First-principles data

V2W (P63/mmc)
functional: r²SCAN
a: 4.925 Å
c-axis lattice parameter: 8.048 Å
density ρ: 11.22 g/cc
average distance from each atom to its closest neighbor: 2.577 Å
shortest nearest-neighbor distance: 2.417 Å

strontium tellurate (SrTeO₄), (100)-oriented slab, roughly 8 angstroms thick
functional: HSE06
calculated energy band gap: 2.98 eV

rhombohedral Ca₃Ni₇Si₂ (R3̄m)
functional: optB88-vdW
DOS near E_F (about ±0.4 eV): 0.560 states/eV per atom

double perovskite Ba₂CaTeO₆ (110) surface, 8.9 Å thick layer
functional: HSE06
calculated lowest direct band-gap energy E_dir: 3.648 eV

NaInGe₂O₆ pyroxene, neutral sodium-on-indium antisite, 40-atom simulation cell
functional: HSE06
calculated widest DOS gap near the Fermi level E_F: 2.477 eV
calculated occupied-unoccupied gap: 1.843 eV
total magnetic moment per cell: 2 Bohr magnetons
largest single-site spin moment (m_max): 0.784 Bohr magnetons

orthorhombic ordered Cd₀.₇₅Zn₀.₂₅O (Cmmm)
functional: LDA
calculated occupied-unoccupied gap: 0.000 eV

Nb6AlGa (Pm-3)
functional: HSE06
DOS near E_F (about ±0.4 eV): 0.948 states/eV per atom
enthalpy of mixing ΔH_mix from the Pm3̄n end members Nb₃Al and Nb₃Ga: -6.668 meV atom⁻¹

La6AlSb2 (P-62m), (10-10) surface, 7.3 Å film
functional: rMS-RPBEl
DOS near E_F (about ±0.2 eV): 1.692 states/eV per atom